DFT results

We ran optB88-vdW//rev-vdW-DF2 on Ru(CO)₄* → Ru(CO)₃* + CO* on Ru(0001) precovered with 5.9 O atoms/nm² (1.02 nm² cell) (remark: the same calculation in rev-vdW-DF2 missed its lab check on clean surfaces' barriers; the layer rearranges into a higher form than its reference, and a lower one may exist) and found that its forward activation barrier from the adsorbed reactant is 0.20 eV and its transition-state energy relative to the gas-phase reactant is -2.75 eV.
We ran RPBE//rev-vdW-DF2 on bond scission in Mo(NH₃)(PF₃)₂* to give Mo(PF₃)₂* and NH₃* on a β-Mo₂N(001) slab terminated by Mo and N atoms and found that its forward activation barrier from the adsorbed reactant is 0.45 eV.
When the reaction SiBrCH3* → CH3* + SiBr* on Mo(110) is calculated with rev-vdW-DF2 (remark: this method missed its lab check), the forward activation barrier from the adsorbed reactant is 0.35 eV.
We ran r2SCAN+rVV10//rev-vdW-DF2 on the reaction CoCl2* → CoCl* + Cl* on Si-terminated CoSi2(111) precovered with 10.8 H per nm² (1.12 nm² cell) (remark: the same calculation in rev-vdW-DF2 missed its lab check on clean surfaces' barriers) and found that its forward activation barrier from the adsorbed reactant is 1.00 eV, its activation barrier for the back reaction starting from separately adsorbed products is 1.34 eV, its transition-state energy relative to the gas-phase reactant is -1.98 eV and its change in transition-state energy from the clean surface, with both energies relative to the gas is 0.70 eV.
We ran rev-vdW-DF2 on the reaction H2* → 2 H* on Si-terminated NiSi2(111) precovered with 7.8 H per nm² (1.15 nm² cell) (remark: this method missed its lab check on clean surfaces' barriers; DFT didn't follow the whole path) and found that its forward activation barrier from the adsorbed reactant is 1.05 eV, its activation barrier for the back reaction starting from separately adsorbed products is 0.83 eV, its transition-state energy relative to the gas-phase reactant is 1.00 eV and its change in transition-state energy from the clean surface, with both energies relative to the gas is 0.25 eV.
We ran RPBE//rev-vdW-DF2 on the reaction Al(N(CH3)2)(Cp)* → Al(N(CH3)2)* + (Cp)* on Al-terminated D023-ZrAl3(110) and found that its forward activation barrier from the adsorbed reactant is 0.51 eV.
We ran r2SCAN+rVV10//rev-vdW-DF2 on the reaction Ru(dmbd)(CO)* → Ru(CO)* + dmbd* on Al/Ru-terminated RuAl(110) (dmbd: 2,3-dimethylbutadiene) (remark: the same calculation in rev-vdW-DF2 missed its lab check; close to its periodic image, so may depend on the cell's size; the slab's lower magnetic state isn't used) and found that its forward activation barrier from the adsorbed reactant is 1.13 eV.
When the reaction SiH3N(CH3)2* → N(CH3)2* + SiH3* on Ni/Si-terminated NiSi(111) precovered with 6.9 Cl per nm² (1.16 nm² cell) is calculated with RPBE//rev-vdW-DF2 (remark: the layer rearranges into a higher form than its reference, and a lower one may exist; only an estimate, as no saddle converged; the reactant is unbound in this method, so this means little), the forward activation barrier from the adsorbed reactant is 2.11 eV.
When CH₄(ads) → CH₃(ads) + H(ads) on Al-terminated NiAl(100) is calculated with r2SCAN+rVV10//rev-vdW-DF2 (remark: the same calculation in rev-vdW-DF2 missed its lab check), the forward activation barrier from the adsorbed reactant is 0.95 eV and the transition-state energy relative to the gas-phase reactant is 0.84 eV.
When the elementary step HCOOH* → COOH* + H* on EtCp-covered Rh(111) (1.9 EtCp nm⁻²) (1.57 nm² cell) is calculated with optB88-vdW//rev-vdW-DF2 (remark: the same calculation in rev-vdW-DF2 missed its lab check on clean surfaces' barriers), the forward activation barrier from the adsorbed reactant is 0.48 eV and the activation barrier for the back reaction starting from separately adsorbed products is 1.09 eV.
When the dissociation of N(CH₃)₂* into CH₃NCH₂* and H* on the Si-terminated TaSi₂(101̄2) surface precovered with 11.8 Si atoms/nm² (1.53 nm² cell) is calculated with optB88-vdW//rev-vdW-DF2 (remark: the same calculation in rev-vdW-DF2 missed its lab check on clean surfaces' barriers), the forward activation barrier from the adsorbed reactant is 1.40 eV, the activation barrier for the back reaction starting from separately adsorbed products is 1.63 eV and the change in transition-state energy from the clean surface, with both energies relative to the gas is -0.06 eV.
We ran optB88-vdW//rev-vdW-DF2 on the reaction Cu(P(CH3)3)(Cp)* → Cu(P(CH3)3)* + (Cp)* on Al-terminated θ-CuAl2(001) precovered with 21.9 Cu per nm² (1.83 nm² cell) (remark: the same calculation in rev-vdW-DF2 missed its lab check on clean surfaces' barriers; an adsorbate's ring lies on the surface, and has nearly left its metal; it may split as it lands; the layer has a lower arrangement that the search missed; the saddle has no imaginary mode on a rigid slab; the layer is metastable) and found that its forward activation barrier from the adsorbed reactant is 0.02 eV.